{"formula": "the aqueous conversion of [Pb(C2H3O2)(OH)(H2O)] (pyramidal, with the ion at the apex, singlet, ligand bound by 2 carboxyl O) to [Pb(C2H3O2)(OH)(H2O)3] (pentagonal pyramidal, singlet, ligand bound by 2 carboxyl O)", "case": "balanced by liquid water; ligand, in any protonation state: acetate", "xc": "ωB97M-V/SMD//B3LYP-D4 with 12 explicit outer waters and a learned potential's vibrations", "remark": "not checked against measurements; unsure by about 10 kJ/mol", "standard Gibbs energy change at 25 °C [kJ/mol]": 5.0}
{"formula": "AlN(10-10), with one OH on each top Al and one H on each top N", "case": "band of the bend of OH bonded to Al (mixed with the Al-O stretch of OH bonded to Al; one mode per cell) at the reacting site after the step O-H* + Hf(NMe2)4 → O-Hf(NMe2)3* + HNMe2, 0.9 nm² cell", "xc": "r2SCAN+rVV10", "remark": "noisy force constants; the product may have lower forms", "relative weight of the specified vibration in the band [%]": 72}
{"formula": "monoclinic hafnium oxide", "case": "lutetium–carbon complex (Lu_Hf–C_O), charge 0, spin 1/2, on the O site with 3 Hf at a mean 2.08 Å, about C1 symmetry, nucleus: O with 3 Hf at 2.04 to 2.13 Å, 2.72 Å from the atom with the most spin", "xc": "HSE06", "¹⁷O hyperfine coupling (A_xx + A_yy + A_zz)/3 [MHz]": -9.21, "electron–nuclear dipolar coupling constant T for ¹⁷O (A∥ = A_iso + 2T) [MHz]": -4.22, "N↑ − N↓ in the atom's Voronoi cell [electrons]": 0.032, "l = 0 projected spin population in the atom's PAW sphere [electrons]": 0.001, "p-orbital spin population in the atom's PAW sphere [electrons]": 0.019}
{"formula": "a-InZnO (In:Zn = 1:2)", "case": "O atom (bonded to 4 Zn; 2.83 Å from the defect) at an O vacancy holding one H (charge -1; as H on metal; the missing O was bonded to 4 Zn; nearest metals Zn at 1.7 Å, Zn at 1.7 Å, Zn at 1.9 Å, Zn at 2.3 Å and Zn at 3.2 Å)", "xc": "r2SCAN", "remark": "not checked against measurements; a learned potential made the glass; it may ionize in a larger cell; metals trap two of the electrons, and in HSE06 such forms are almost never as stable as charge +1; without the cell's charged background, about 0.2 eV higher per unit of positive charge; with the core hole its sign may differ", "O 1s XPS binding energy shift (initial-state approximation) referenced to the mean of all O sites in the defect-free film [eV]": -0.45, "initial-state contribution to the O 1s binding energy shift, referenced to the same atom with no defect present [eV]": -0.04}
{"formula": "polar orthorhombic HfO2 (space group 29) with cation-site Y at 12.5% and compensating O vacancies on 3.12% of the O sublattice", "case": "(111)-oriented film at 0% epitaxial strain, biaxial, one Hf28Y4O62 special quasirandom structure, uniform switching through the Pbcm phase, oxygen ions passing through the cation planes", "xc": "PBEsol", "remark": "the same calculation in r2SCAN+rVV10 missed its lab check; real films switch at far lower fields", "E_c (intrinsic, max. path slope, forward) [MV/cm]": 25.1, "intrinsic coercive field from max. dE/dP along the path, backward switching [MV/cm]": 30.6}
{"formula": "clean Co(0001)", "case": "surface Co atom (bonded to 9 Co, and to C and O of the adsorbate; 0.1 Å above the adsorbate-free surface's top heavy atom) beside intact adsorbed butanal, coverage 1.19 × 10¹⁴ cm⁻²", "xc": "r2SCAN on r2SCAN+rVV10 geometries", "Bader charge on Co in the ground state [e]": 0.11, "QTAIM charge of Co in the presence of the core hole, including the hole's charge [e]": 0.00, "local spin moment m_s(Co) in the ground state [μ_B]": 1.49, "local spin moment of Co in the presence of the core hole [μ_B]": 0.29}
{"formula": "O interstitial near the amorphous SiO2/amorphous InGaZnO4 interface", "case": "depth of 3.7 Å in amorphous InGaZnO4 from interface 1, 1 O neighbor(s) in charge state +2, 2 Ga and 1 In neighbor(s) in charge state -2, E_F = E_VBM of a-InGaZnO4, referenced to molecular O2", "xc": "HISS", "remark": "one site in one model; the defect moves or rebonds away from this site; not checked against measurements", "E^f (q = 0) [eV]": 1.06}
{"formula": "TS of the silylation Ta(CH3O)5(g) + SiH4(g) → Ta(CH3O)4(SiH3)(g) + CH3OH(g)", "case": "on the singlet potential energy surface", "xc": "ωB97X-D3(BJ)", "bond-forming H···O distance [Å]": 1.22, "Mayer bond order of the developing hydrogen–oxygen bond": 0.43}
{"formula": "the reaction AlH3(N(CH3)3)* → AlH2(N(CH3)3)* + H* on Al-terminated Al3Ta(110) precovered with 7.2 Br per nm²", "case": "1.4 nm² cell", "xc": "harmonic transition-state theory on RPBE//rev-vdW-DF2", "remark": "the surface itself rearranges; the layer has a lower arrangement that the search missed; may include a further rebuilding of the surface; may be too fast, as any rise to the separated fragments isn't counted; the reactant is unbound in this method, so this means little", "log₁₀ of the forward rate constant k_f (s⁻¹) at 200 °C": 0.3, "log₁₀ of the forward rate constant k_f (s⁻¹) at 300 °C": 2.2, "log₁₀ of the forward rate constant k_f (s⁻¹) at 400 °C": 3.5}
{"formula": "gas-phase ion-pair formation e⁻ + ScCp2(SH) → ScCp2⁺ + SH⁻ + e⁻", "xc": "PBE0-D3(BJ)//ωB97X-D3(BJ)", "remark": "not checked against measurements", "thermochemical threshold at 0 K [eV]": 6.75}
{"formula": "niobium trialuminide", "sg": "I4/mmm", "case": "iridium diffusion via vacancies, Al-site species + V_Al pair, chemical-potential range cut off by elemental precipitation or spontaneous vacancies, stability against other compounds not imposed", "xc": "PBEsol on r2SCAN geometries", "remark": "the same calculation in r2SCAN missed its lab check; diffusion in real samples may be far faster", "Nb-rich activation energy for diffusion via equilibrium vacancies [eV]": 3.71, "Al-rich activation energy for diffusion via equilibrium vacancies [eV]": 4.28}
{"formula": "BN", "sg": "F-43m", "case": "interstitial Ga, in the lowest form on its migration path", "xc": "r2SCAN", "remark": "a rival form or path lies close; not checked against measurements", "defect relaxation volume in charge state +1 at E_F = E_VBM [Å^3]": 21.0, "relaxation volume at charge +1, Fermi level at the bottom of the conduction band [Å^3]": 21.6}
{"formula": "one Mo atom on free-standing monolayer 1H-WS2 with a vacancy of one W and all its six S neighbours", "case": "at its deepest site", "xc": "r2SCAN+rVV10", "out-of-plane distance from the centre plane of the sheet [Å]": 0.11, "net Bader charge of Mo [e]": 0.47, "Hirshfeld-partitioned spin magnetization on Mo [μ_B]": 2.40, "total spin moment M_tot [μ_B]": 0.0, "minimum Mo–W distance [Å]": 2.98}
{"formula": "bulk BAs (F-43m) in which 1.56% of the arsenic sites are occupied by germanium (impurity density 5.7×10²⁰ cm⁻³)", "case": "periodic neutral impurities, r2SCAN lattice of the undoped host, spin-orbit coupling neglected", "xc": "TASK on r2SCAN geometries", "remark": "the same calculation in HSE06 missed its lab check", "calculated E_g(charged) − E_g(neutral) for the undoped host with as many holes in jellium [eV]": 0.010, "optical effective mass of the undoped host with the same number of holes in a jellium background [m0]": 0.292, "bare plasma energy of the undoped host with the same number of holes in jellium [eV]": 1.64}
{"formula": "SnSSe/ZrS2 heterobilayer (SnSSe on top, ordered S-Sn-Se from the bottom) under interlayer sliding from AbC AcB to AbC BaC stacking", "case": "registry given bottom first, anions in caps, strained to a shared lattice constant a", "xc": "r2SCAN+rVV10", "remark": "not checked against measurements", "E_b in AbC AcB stacking [meV Å⁻²]": 16.07, "sliding barrier per cell (AbC AcB start) [meV per unit cell]": 19.21, "interlayer sliding barrier per area (AbC AcB start) [meV Å⁻²]": 1.615, "sliding barrier per cell (AbC BaC start) [meV per unit cell]": 9.64, "peak interlayer shear stress out of AbC AcB stacking [MPa]": 354}
{"formula": "amorphous Al2O3 on an amorphous InGaZn4O7 substrate", "case": "Al atom (bonded to 3 O at 1.76 to 1.78 Å and 1 N at 1.89 Å; bonded to the added N; 5.2 Å into the amorphous Al2O3 from the interface) at an O vacancy with added N (charge +1; 5.3 Å into the amorphous Al2O3 from the interface) in a stack", "xc": "PBEsol ΔSCF on HSE06 geometries", "remark": "atoms' shifts narrowly missed their lab check; one small model of the interface; the frozen core made Al's shifts 12% off in test molecules", "ΔBE (Al 2p, same atom, with defect minus without) [eV]": 0.07, "Al 2p chemical shift due to initial-state effects, relative to the same atom in the defect-free system [eV]": 0.18, "final-state component of the Al 2p CLS vs. the same atom in the defect-free cell [eV]": -0.11}
{"formula": "cleavage of the Al–N bond by aqueous OH⁻ in the Al(OH)F(H2O)-NHAl(OH)2(H2O) cluster model of AlN", "case": "explicit solvation by 3 extra waters, 1 molar etchant, hydrolytic mechanism", "xc": "r2SCAN-D4/SMD//B3LYP-D4", "remark": "this method missed its lab check; includes the metal's uptake of water; the metal may hold too few waters; forms with a further bridge, which can be much lower, were left out", "ΔG of the reactant complex vs. separated reactants (25 °C) [kJ/mol]": -59.2, "Gibbs free energy of activation for Al–N bond cleavage at 25 °C relative to the separated reactants [kJ/mol]": -16.1, "relative Gibbs energy of the post-reaction complex (25 °C, separated reactants as zero) [kJ/mol]": -102.4}
{"formula": "decomposition step of surface-bound cyclic C(O)CCH2CHCCCH2CH2 to cyclic CCCH2CH2CCCH2CH plus adsorbed O on Ir(100)", "xc": "RPBE//rev-vdW-DF2", "E_a from the adsorbed reactant [eV]": 1.36}
{"formula": "solid Cd(C12H28NP2Te2)2 (C12H28NP2Te2 has SMILES CC(C)P(=[Te])(N=P([Te-])(C(C)C)C(C)C)C(C)C)", "case": "molecular solid, P-1, 4 f.u. per primitive cell", "xc": "r2SCAN+rVV10//rev-vdW-DF2", "remark": "the same calculation in rev-vdW-DF2 missed its lab check on differences between like compounds", "energy of sublimation in the static-lattice approximation [kJ/mol]": 216.9, "ΔH_sub(298 K) estimated as ΔE_static − 2RT [kJ/mol]": 212.0}
{"formula": "(101) face of alpha-cristobalite SiO2 with 2.4 O-bound trimethylsilyl groups and 2.4 OH groups per square nanometre", "case": "C atom (in C10H10Ni; bonded to H, 2 C and Ni; one of 8 alike) of reacted NiCp2 (turned into C11H13Ni (with CH3 from the slab, on Si)), coverage 0.61 × 10¹⁴ cm⁻²", "xc": "r2SCAN on r2SCAN+rVV10 geometries", "remark": "one of several forms of this termination; other products may be lower", "Bader charge on C in the ground state [e]": -0.17, "QTAIM charge of C in the presence of the core hole, including the hole's charge [e]": -1.25, "increase in the adsorbate's Bader electron population with the core hole (an overestimate of the charge transfer)": 0.15, "CLS_max − CLS_min for C 1s over like atoms (initial state) [eV]": 0.33}
{"formula": "MgZnO2:Ce (Pmc2₁, No. 26) with Ce substituting for 3.12% of the Mg (6.6×10²⁰ cm⁻³)", "case": "atomically ordered alloy, neutral dopants on a regular lattice, r2SCAN cell of the dopant-free crystal, SOC off", "xc": "TASK on r2SCAN geometries", "remark": "not checked against measurements", "calculated energy gap of the pure host crystal [eV]": 3.782}
{"formula": "clean Al(111)", "case": "ordered monolayer of the thiol C11H24S (R-SH → RS* + ½ H2, R = undecyl), coverage 3.63 molecules nm⁻², 1 per surface cell", "xc": "optB88-vdW on rev-vdW-DF2 geometries", "remark": "not checked against measurements; a thicker slab binds a little more weakly", "per-molecule reaction energy ΔE_r (from the uncoated surface and gaseous reactant, ΔE_r < 0 favorable) [eV]": -2.49}
{"formula": "reaction Ti(CH3C(CH3)O)* → Ti* + CH3C(CH3)O* on Si/Ti-terminated C54-TiSi2(131) (axes a < b < c)", "xc": "rev-vdW-DF2", "Ti–O distance in the transition state, breaking bond [Å]": 3.12, "transition-state imaginary-mode wavenumber with immobile slab atoms, sign dropped [cm^-1]": 64, "net QTAIM charge on the adsorbate in the transition state [e]": 0.26, "ZPVE correction to the forward barrier height [eV]": -0.02}
{"formula": "lone Mg ad-atom on Ru(10-10)", "xc": "transition-state theory on RPBE with PBEsol's prefactor", "remark": "the same calculation in r2SCAN+rVV10 missed its lab check on barriers; the program warned about an electronic state; the slab's magnetism may be an artefact", "single-path hopping rate in the second most favourable direction at 25 °C [s⁻¹]": 8.9, "single-path hopping rate in the second most favourable direction at 100 °C [s⁻¹]": 1900, "single-path hopping rate in the second most favourable direction at 250 °C [s⁻¹]": 870000, "single-path hopping rate in the second most favourable direction at 400 °C [s⁻¹]": 2.6e+07}
{"formula": "clean Cu(100)", "case": "band of the antisymmetric N-C stretch of CH3 bonded to N (mixed with the rock of CH3 bonded to N; one mode per cell) at the reacting site after the step SiMe3(NMe2) → SiMe3* + NMe2*, in-plane cell area of 1.0 nm²", "xc": "PBEsol", "remark": "such values missed their lab check in r2SCAN+rVV10; the product may have lower forms", "wave number (harmonic) [cm^-1]": 1132}
{"formula": "rhodium silicide", "sg": "Pnma", "case": "diffusion of interstitial germanium, lattice parameters b < a < c", "xc": "RPBE on r2SCAN geometries", "remark": "not checked against measurements", "migration energy along [010] [eV]": 0.98, "migration energy in the (100) plane [eV]": 1.24, "barrier to long-range 3D migration [eV]": 1.78, "solution energy at the highest saddle point, relative to bulk Ge [eV]": 3.72, "E_int − E_min, with E_int for the true interstitial and E_min for the lowest-energy form, on a host site [eV]": 0.98, "E_m for the direct interstitial mechanism, solute never residing on a host site [eV]": 0.73}
{"formula": "O substituting for N at the Σ7 (21-30) twin boundary in WC-type TaN", "case": "solute at the N site with the most free volume, 1 atom per 0.90 nm²", "xc": "r2SCAN", "remark": "not checked against measurements", "solute binding energy relative to a substitutional site in bulk TaN, negative if bound [eV]": -1.32}
{"formula": "AlH(CH3)2* → AlH(CH3)* + CH3* on Cp-precovered (2.4 nm⁻²) Al/Ni-terminated NiAl(110)", "case": "in-plane cell area 1.64 nm²", "xc": "harmonic transition-state theory on RPBE//rev-vdW-DF2", "remark": "the layer rearranges into a higher form than its reference, and a lower one may exist; the search may have missed a lower arrangement of the layer", "log₁₀ of the forward rate constant k_f (s⁻¹) at 200 °C": 5.7, "log₁₀ of the forward rate constant k_f (s⁻¹) at 300 °C": 7.0, "log₁₀ of the forward rate constant k_f (s⁻¹) at 400 °C": 7.8}
{"formula": "fluorinated (-111) facet of m-ZrO2 carrying 18.0 F per square nanometre", "case": "reaction Zr(OCH3)2* + F* + Si(CH3)3(OCH3)(g) → Zr(OCH3)3* + SiF(CH3)3(g) at a top Zr atom (originally bonded to 6 F; already out on the surface, 6.4 Å from its lattice site), rebuilt surface structure, A_cell = 1.33 nm²", "xc": "rev-vdW-DF2//r2SCAN+rVV10", "remark": "not checked against measurements; includes a rearrangement of the surface; the surface has many rebuilt forms, and lower ones may exist; the surface is metastable, as it has a lower form", "ligand-uptake reaction energy [eV]": -0.29}
{"formula": "θ-Al2O3", "sg": "C2/m", "case": "Fe migration by the interstitial mechanism, path: the lowest for long-range travel along one line, charge +1", "xc": "HSE06", "remark": "not checked against measurements", "diffusion energy barrier [eV]": 0.24, "activation volume for migration (positive when the barrier increases with pressure) [Å^3]": 0.1}
{"formula": "gaseous LaCl2(OtBu)⁻", "case": "doublet, anion of: (tert-butoxo)dichlorolanthanum", "xc": "ωB97X-D3(BJ)", "center-to-ligand La-Cl separation [Å]": 2.690, "La–O distance [Å]": 2.181, "Cl–La–Cl interatomic angle [°]": 115, "smallest Cl–La–O valence angle [°]": 109, "∠(Cl–La–O)_max [°]": 110}
{"formula": "adsorbate-free β-Si3N4(0001)", "case": "Si atom (in H2ISi; bonded to 2 H and I, and to N of the surface) of reacted SiH2I2 (split into H2ISi (on N and Si) and I (on Si)), coverage 0.67 × 10¹⁴ cm⁻²", "xc": "r2SCAN on r2SCAN+rVV10 geometries", "remark": "the surface is metastable, as it has a lower form; other products may be lower", "Bader charge on Si in the ground state [e]": 2.61, "QTAIM charge of Si in the presence of the core hole, including the hole's charge [e]": 1.75, "increase in the adsorbate's Bader electron population with the core hole (an overestimate of the charge transfer)": 0.43}